At the r2SCAN+rVV10//rev-vdW-DF2 level, H₂ on Ru(0001) with preadsorbed ethylbenzene (1.3 molecules/nm²) (1.59 nm² cell, PhEt: ethylbenzene) (remark: the same calculation in rev-vdW-DF2 missed its lab check on clean surfaces) shows an energy of adsorption (negative = exothermic) of -0.66 eV.